Simulation summary

When rhombohedral Ge₂S₃ (R3̄) is calculated with rVV10, the lowest q = 0 optical phonon frequency ν_opt (minus sign if imaginary) is 72.25 cm⁻¹.